DFT results

r2SCAN on r2SCAN+rVV10 geometries predicts that a freestanding (201)-oriented antipolar Pbca Hf0.5Zr0.5O2 thin film with a thickness of 3 cation layers (indexed on a 10.0 × 5.2 × 5.1 Å cell, Hf and Zr in alternate planes, bare) (remark: not checked against measurements) has a ΔE_bulk of the parent phase relative to the m-phase (P21/c) of 40.9 meV per cation.